Calculated properties

* α-In2Se3-type monolayer of Al2Se3 at the transition state of uniform reversal with its dipole like the polar form's, polar form with fourfold metal below and sixfold above, applied vertical field D/ε0, positive upward, atoms fixed: DFT-LDA (remark: not checked against measurements) energy difference from the polar phase in an applied field of 2 V/nm 58.33 meV per 5-atom cell